Computed values

r²SCAN predicts that substitutional bismuth on an tungsten site in a-W50Si20N30 (avg. over sites) (remark: not checked against measurements; a learned potential made the glass; some hops differ from the host atom's; only 1 site gave a value; sites were chosen for an easy hop of the host's atom) has a binding energy to a neighboring W vacancy (positive = attractive) of 2.08 eV. r²SCAN predicts that substitutional hafnium on an tungsten site in a-Ni55W45 (avg. over sites) (remark: not checked against measurements; a learned potential made the glass; only 1 site gave a value; sites were chosen for an easy hop of the host's atom) has a binding energy to a neighboring W vacancy (positive = attractive) of 0.40 eV and an E_m (hop into adjacent W vacancy) of 0.38 eV. r²SCAN gives substitutional bismuth on an tungsten site in a-Ta40W35Si25 (avg. over sites) (remark: not checked against measurements; a learned potential made the glass; some hops differ from the host atom's; only 1 site gave a value; sites were chosen for an easy hop of the host's atom) a binding energy to a neighboring W vacancy (positive = attractive) of 0.38 eV and an E_a(vacancy hop) − E_a(W self-hop), from barrier difference minus vacancy binding of -2.96 eV. RPBE on r2SCAN geometries predicts that substitutional palladium on an tungsten site in a-Ni55W45 (avg. over sites) (remark: not checked against measurements; a learned potential made the glass; only 1 site gave a value; sites were chosen for an easy hop of the host's atom) has a binding energy to a neighboring W vacancy (positive = attractive) of 0.17 eV and an E_m (hop into adjacent W vacancy) of 0.37 eV.